At the PET-OMat-S (machine-learned potential) level, La4YZr3Bi2Sb2 (space group C2) shows a V/N of 29.6 Å³ per atom. According to SevenNet-0 (machine-learned potential), K2ZnGeSe4 (space group P4/nbm, #125) has a K0 of 19 GPa. At the PBEsol level, RhPb2 (space group Fddd) (on the lattice of RhIn2) shows an electronic DOS in a window of about ±0.4 eV centered on the Fermi energy of 0.500 states/eV per atom. According to HSE06+D3(BJ), C24H18N6 (space group P-1, #2) (P = 1 GPa) has a computed electronic band gap of 0.49 eV. According to PBEsol, Ag5Al2 (space group I4/mmm, #139) (remark: without LO-TO splitting) has a highest Γ-point phonon frequency of 238 cm-1. At the DD-r²SCANH level, CaB4O7 (space group Cmcm, #63) ((001) in-plane biaxial strain of +3.6%) shows a computed smallest direct gap of 10.20 eV. According to HSE06+D3, C4H9PO4Se (space group Pc) has a computed smallest direct gap of 5.106 eV. According to PBEsol, Cd3PCl3 (space group Pm) (remark: doubtful) has a static relative permittivity of 8.3. At the PBEsol+DMFT level, Nb3SeS (space group Cmcm, #63) shows a computed electronic band gap of 0.00 eV. At the PBEsol level, Zn3PbHg2S6 (space group P1, #1) (remark: without LO-TO splitting) shows a highest Γ-point phonon frequency of 334 cm-1. According to SevenNet-0 (machine-learned potential), Sr4Si3O10 (space group I4/mmm, #139) has a lowest zone-center optical phonon frequency (negative if imaginary) of 92.74 cm-1. At the LDA level, TiInBr6 (space group R-3, #148) shows a V/N of 26.3 Å³ per atom. At the r²SCAN-L level, ReCo2Ge (space group Fm-3m, #225) shows an electronic DOS in a window of about ±0.2 eV centered on the Fermi energy of 0.861 states/eV per atom, an average Fermi velocity of 2.426 10⁵ m/s, a spin polarisation near the Fermi level of -23.29 % and a maximum local spin moment of 1.771 Bohr magnetons. At the PBEsol level, Sc6Zn4CdSi (space group Cmmm) shows a V/N of 18.3 Å³ per atom. At the PBEsol level, Ag2ZnSiS4 (space group I-4) shows a lowest zone-center optical phonon frequency (negative if imaginary) of 31.60 cm-1, an average ε∞ of 6.870 and a n_avg (long-wavelength limit, mean over directions) of 2.621. At the PBEsol level, CeCoSb2 (space group P4/nmm) (spins 90° spiral) shows a net spin moment of 0.00 μ_B/atom.